Simulation summary

According to r2SCAN+rVV10, a Cl atom (in Cl3Ti; bonded to Ti; one of 3 alike) of the adsorbed product of the step TiCl4 → TiCl3* + Cl* on bare InAs (110) substrate (areal coverage of 0.64 per square nanometer) (remark: the product may have lower forms) has a bond length Cl-Ti of 2.22 Å and a height above the adsorbate-free surface's top heavy atom of 1.4 Å.